Simulation summary

The (010) surface of Ba4P2O in P21/c was studied in r2SCAN, where its γ$_{surf}$ equals 0.5 J m-2.